First-principles data

Formula & Method & Remark & E$_{a}$(H$_{2}$O(g) dissociative adsorption, MLIP//MLIP) [eV] \\
\hline
312 MAX phase Ti$_{3}$SnC$_{2}$ (0001) surface & PET-MAD, on structures that it relaxed and DFT didn't & on the Ti side of (0001), with the saddle 0.86 eV below the gas & 0.00 \\